First-principles data

compound & symmetry & case & theory & remark & result \\
\hline
α-quartz SiO2 & - & chromium incorporated on the silicon sublattice (CrSi), charge 0, spin 1, about C2 symmetry, nucleus: O with 2 Si at 1.61 Å, 4.04 Å from the atom with the most spin, mean of 2 alike & DFT-HSE06 & - & smallest-magnitude principal value of the ¹⁷O hyperfine tensor -0.35 MHz; intermediate-magnitude principal value of the ¹⁷O hyperfine tensor -0.43 MHz; oxygen-17 hyperfine interaction tensor eigenvalue farthest from zero -1.05 MHz; core spin-polarisation contribution to A_iso(¹⁷O) 0.02 MHz \\
F atom loss from gaseous PbF3 to form PbF2 & - & - & ωB97M-V//ωB97X-D3(BJ) & not checked against measurements & bond dissociation energy at 0 K 1.44 eV \\
Sb substituting for Si at the (101) twin boundary in MnP-type NiSi & - & substituting for Si 2.6 Å from the boundary plane, one solute atom per 1.01 nm² & DFT-r2SCAN & not checked against measurements & E_seg relative to a substitutional site in bulk NiSi (negative if bound) 0.03 eV \\
InGaZnO4 quenched into the amorphous state at 270 K ps⁻¹ & - & Zn atom (bonded to 4 O; 3.32 Å from the defect) at an O vacancy holding two H (charge +2; as one H on metal and a hydroxyl; the missing O was bonded to 1 In, 1 Ga and 2 Zn; nearest metals Ga at 1.8 Å, Zn at 2.1 Å, In at 2.3 Å, Zn at 2.5 Å and Zn at 3.3 Å) & LAK on r2SCAN geometries & such values missed their lab check; a learned potential made the glass & ⁶⁷Zn C_Q 22.9 MHz \\
m-HfO2 & - & nitrogen–lithium defect pair (N_O–Li_i), in its lowest form at each charge & DFT-HSE06 & the pair may not be bound; the supercell may bias an open shell's anisotropy; it may have changed its form; a charge isn't stable at this strain; not checked against measurements & Fermi level above E_V at which the stable charge state changes between +3 and +2, with +2% biaxial strain in the (001) plane 1.538 eV \\
TaSi2 & P6_222, no. 180 & cobalt incorporated on the silicon sublattice (CoSi), rich limits set by the pure elements or spontaneous vacancies, ignoring other compounds & DFT-r2SCAN & not checked against measurements & Co impurity formation energy in the Ta-rich limit, referenced to bulk Co 0.31 eV; Co impurity formation energy in the Si-rich limit, referenced to bulk Co 1.00 eV \\
SiC & P6_3mc, no. 186 & one Sn atom replacing Si at a (6,2) stacking fault (double Shockley type) on the (0001) plane, 4H polytype, Zhdanov numbers counted towards the Si face, charge 0 & PBEsol on rescaled r2SCAN geometries (VASP) & not checked against measurements & ΔE_seg = E(site nearest fault plane) − E(bulk hexagonal site) 0.037 eV; ΔE_seg = E(lowest-energy site near fault) − E(bulk hexagonal site) 0.036 eV \\
NiAl & Pm-3m, no. 221 & V_Ni–Cl complex & r2SCAN+rVV10 on rescaled r2SCAN geometries & not checked against measurements; the small cell strains the interstitial, raising its energy & common logarithm of the vacancy content per matrix atom that puts half of the Cl in Cl–vacancy complexes at 100 °C -43.8; common logarithm of the vacancy content per matrix atom that puts half of the Cl in Cl–vacancy complexes at 400 °C -24.6; common logarithm of the vacancy content per matrix atom that puts half of the Cl in Cl–vacancy complexes at 800 °C -15.7 \\